When tetragonal MnNiZn2 (I4/mmm, No. 139) is calculated with r²SCAN, the bulk modulus B0 is 117 GPa.

We ran r²SCAN on rhombohedral Ca2Au15Sb2 (R-3m, No. 166) and found that its average Bader volume of Ca is 14.3 Å³, its average Bader volume of Au is 20.6 Å³ and its average Bader volume of Sb is 24.6 Å³.

When tetragonal CuAu7Ga2Sb2 (I4/mmm, No. 139) is calculated with r²SCAN, the electron occupation of the 3d subshell per copper atom is 9.8, the occupied Cu 3d band center relative to the Fermi level is -2.20 eV, the electron occupation of the 5d subshell per gold atom is 9.6, the occupied Au 5d band center relative to the Fermi level is -4.95 eV, the electron occupation of the 4s subshell per gallium atom is 1.5 and the occupied Ga 4s band center relative to the Fermi level is -6.11 eV.

We ran r2SCAN+rVV10 on tetragonal La2BeSb4 (P-4m2, No. 115) and found that its real part of the relative permittivity at 633 nm is 5.1 and its imaginary part of the dielectric function at 633 nm is 13.